Computed values

low-density amorphous structure of InGaZnO<sub>4</sub> at 5.24 grams per cubic centimetre, O atom (bonded to 1 In and 2 Ga; 3.43 Å from the defect) at an O vacancy holding two H (charge +2; as one H on metal and a hydroxyl; the missing O was bonded to 2 Ga and 1 Zn; nearest metals Ga at 1.8 Å, Zn at 2.0 Å, Ga at 2.7 Å, Zn at 3.1 Å and Zn at 3.6 Å) by HSE06 on r2SCAN geometries (remark: such values missed their lab check; a learned potential made the glass) => ¹⁷O quadrupole coupling C_Q (eQV_zz/h) 5.85 MHz
amorphous InGaZnO_x (In/Ga/Zn molar ratio 4/1/1), O atom (bonded to 3 In and 1 Ga; 2.73 Å from the defect) at an O vacancy (charge 0; the missing O was bonded to 3 In and 1 Ga; nearest metals Ga at 1.5 Å, In at 1.8 Å, In at 2.3 Å, In at 2.8 Å and In at 3.8 Å) by HSE06 on r2SCAN geometries (remark: such values missed their lab check; a learned potential made the glass; the sign means little, as η is near 1) => ¹⁷O quadrupole coupling C_Q (eQV_zz/h) 3.17 MHz
gallium zinc oxide (amorphous, 1 Ga per 5 Zn), O atom (bonded to 1 Ga and 3 Zn at 1.90 to 2.16 Å), quenched, defect-free, sample ID 2 by LAK on r2SCAN geometries (remark: such values missed their lab check; a learned potential made the glass) => ¹⁷O quadrupole coupling C_Q (eQV_zz/h) -2.76 MHz
amorphous In-Ga-Zn oxide (In:Ga:Zn = 3:1:2), O atom (bonded to 1 In and 2 Ga; 2.75 Å from the defect) at an O vacancy holding one H (charge -1; as H on metal; the missing O was bonded to 1 In, 1 Ga and 2 Zn; nearest metals Zn at 1.9 Å, Ga at 1.9 Å, Zn at 2.4 Å, In at 3.2 Å and Ga at 3.4 Å) by r2SCAN (remark: such values missed their lab check; a learned potential made the glass; it may ionize in a larger cell; metals trap two of the electrons, and in HSE06 such forms are almost never as stable as charge +1) => ¹⁷O quadrupole coupling C_Q (eQV_zz/h) 6.28 MHz, EFG tensor asymmetry 0.46
indium gallium oxide (amorphous, 2 In per 1 Ga), O atom (neighbours In at 2.06 Å (which has 4 O), In at 2.06 Å (4 O), In at 2.39 Å (6 O); 3.32 Å from the defect) at interstitial H (charge -1; as H on metal; nearest metals Ga at 1.8 Å, In at 1.8 Å, In at 2.9 Å, Ga at 3.0 Å and Ga at 3.3 Å) by r2SCAN (remark: such values missed their lab check; a learned potential made the glass; usually not the lowest form at this charge) => ¹⁷O quadrupole coupling C_Q (eQV_zz/h) 5.95 MHz, EFG tensor asymmetry 0.71
amorphous In-Ga-Zn oxide (In:Ga:Zn = 4:2:3), O atom (neighbours Ga at 1.93 Å (which has 5 O), Zn at 1.93 Å (4 O), In at 2.13 Å (5 O); 3.11 Å from the defect) at an O vacancy holding two H (charge 0; as two H on metals; the missing O was bonded to 4 In; nearest metals In at 2.1 Å, In at 2.2 Å, In at 2.6 Å, In at 2.6 Å and In at 3.3 Å) by LAK on r2SCAN geometries (remark: such values missed their lab check; a learned potential made the glass) => ¹⁷O quadrupole coupling C_Q (eQV_zz/h) 4.51 MHz, EFG tensor asymmetry 0.18
amorphous In-Ga-Zn oxide (In:Ga:Zn = 2:1:1), O atom (bonded to 2 In, 1 Ga and 1 Zn at 1.93 to 2.16 Å) (the lower in coupling of 2 such), defect-free, quenched sample 2 by LAK on r2SCAN geometries (remark: such values missed their lab check; a learned potential made the glass) => ¹⁷O quadrupole coupling C_Q (eQV_zz/h) -2.22 MHz
amorphous Ga-Zn oxide (Ga:Zn = 1:2), O atom (bonded to 1 Ga and 3 Zn; 3.95 Å from the defect) at interstitial H (charge -1; as H on metal; nearest metals Zn at 1.6 Å, Zn at 1.8 Å, Ga at 2.8 Å, Ga at 2.9 Å and Ga at 3.1 Å) by r2SCAN (remark: such values missed their lab check; a learned potential made the glass; usually not the lowest form at this charge) => ¹⁷O quadrupole coupling C_Q (eQV_zz/h) -2.87 MHz, EFG tensor asymmetry 0.66
amorphous InGaZnO_x (In/Ga/Zn molar ratio 1/3/6), O atom (bonded to 2 Ga and 1 Zn; to 3 Ga and 1 Zn without the defect; 2.23 Å from the defect) at an O vacancy holding one H (charge +1; as H on metal; the missing O was bonded to 2 Ga and 1 Zn; nearest metals Ga at 1.8 Å, Zn at 2.3 Å, Ga at 2.3 Å, Zn at 3.1 Å and Ga at 3.1 Å) by LAK on r2SCAN geometries (remark: such values missed their lab check; a learned potential made the glass) => ¹⁷O quadrupole coupling C_Q (eQV_zz/h) 4.10 MHz
amorphous InGaZnO_x (In/Ga/Zn molar ratio 1/1/2), O atom (bonded to 1 Ga and 3 Zn; 3.26 Å from the defect) at interstitial H (charge +1; as a hydroxyl; nearest metals Zn at 2.3 Å, Zn at 2.5 Å, Ga at 2.5 Å, In at 2.9 Å and Ga at 3.0 Å) by r2SCAN (remark: such values missed their lab check; a learned potential made the glass) => ¹⁷O quadrupole coupling C_Q (eQV_zz/h) 2.66 MHz, EFG tensor asymmetry 0.49
indium gallium oxide (amorphous, 3 In per 1 Ga), O atom (bonded to 4 In at 2.12 to 2.28 Å), quenched, defect-free, sample ID 1 by r2SCAN with semicore states (remark: such values missed their lab check; a learned potential made the glass) => ¹⁷O quadrupole coupling C_Q (eQV_zz/h) -2.24 MHz
indium gallium oxide (amorphous, 1 In per 1 Ga), O atom (bonded to 1 In and 2 Ga; 3.67 Å from the defect) at an O vacancy holding one H (charge -1; as H on metal; the missing O was bonded to 3 In; nearest metals In at 1.6 Å, In at 2.1 Å, Ga at 3.1 Å, In at 3.5 Å and In at 3.6 Å) by HSE06 on r2SCAN geometries (remark: such values missed their lab check; a learned potential made the glass; it may ionize in a larger cell; metals trap two of the electrons, and in HSE06 such forms are almost never as stable as charge +1; the sign means little, as η is near 1) => ¹⁷O quadrupole coupling C_Q (eQV_zz/h) -4.58 MHz
indium zinc oxide (amorphous, 1 In per 2 Zn), O atom (bonded to 2 In and 1 Zn; 3.61 Å from the defect) at an O vacancy holding one H (charge -1; as H on metal; the missing O was bonded to 4 In; nearest metals In at 1.9 Å, In at 2.2 Å, In at 2.3 Å, In at 2.7 Å and Zn at 2.9 Å) by HSE06 on r2SCAN geometries (remark: such values missed their lab check; a learned potential made the glass; it may ionize in a larger cell; metals trap two of the electrons, and in HSE06 such forms are almost never as stable as charge +1; the sign means little, as η is near 1) => ¹⁷O quadrupole coupling C_Q (eQV_zz/h) 4.90 MHz
amorphous In-Ga-Zn oxide (In:Ga:Zn = 1:2:1), O atom (bonded to 1 Ga and 3 Zn; 3.64 Å from the defect) at an O vacancy holding two H (charge +2; as one H on metal and a hydroxyl; the missing O was bonded to 1 In, 2 Ga and 1 Zn; nearest metals Zn at 1.8 Å, In at 2.0 Å, Ga at 2.4 Å, Ga at 2.8 Å and Ga at 3.2 Å) by r2SCAN (remark: such values missed their lab check; a learned potential made the glass; includes a lasting rearrangement of the glass; the sign means little, as η is near 1) => ¹⁷O quadrupole coupling C_Q (eQV_zz/h) -1.76 MHz, EFG tensor asymmetry 0.90
amorphous In-Ga-Zn oxide (In:Ga:Zn = 3:1:1), O atom (bonded to 3 In and 1 Zn; 3.88 Å from the defect) at interstitial H (charge -1; as H on metal; nearest metals Ga at 1.6 Å, Ga at 2.1 Å, Ga at 3.1 Å, In at 3.2 Å and In at 3.2 Å) by HSE06 on r2SCAN geometries (remark: such values missed their lab check; a learned potential made the glass; usually not the lowest form at this charge) => ¹⁷O quadrupole coupling C_Q (eQV_zz/h) 4.16 MHz
amorphous form of Ga<sub>2</sub>O<sub>3</sub>, O atom (bonded to 2 Ga; 2.76 Å from the defect) at an O vacancy holding two H (charge 0; as two H on metals; the missing O was bonded to 4 Ga; nearest metals Ga at 1.8 Å, Ga at 2.1 Å, Ga at 2.2 Å, Ga at 2.3 Å and Ga at 3.2 Å) by r2SCAN (remark: such values missed their lab check; a learned potential made the glass) => ¹⁷O quadrupole coupling C_Q (eQV_zz/h) -5.90 MHz, EFG tensor asymmetry 0.55